Simulation summary

LAK on r2SCAN geometries gives tetragonal SnO₂ (P42/mnm) doped with 5.7×10²⁰ cm⁻³ S (1.04% of the O sites) (neutral dopant superlattice, lattice fixed at the undoped r2SCAN value, Cs site, without SOC) (remark: not checked against measurements; another form is close in energy, and other methods may prefer it) a computed band centre of the S p gap band above the VBM of 0.35 eV, a computed lowest energy of the S-derived p level in the gap, relative to the valence band maximum of 0.34 eV, a computed top of the in-gap S p band, measured from the valence band maximum of 0.37 eV, an electron occupancy of the S p-derived defect level in the gap of 100 % and a projected weight on S of the S p-orbital gap state of 46 %.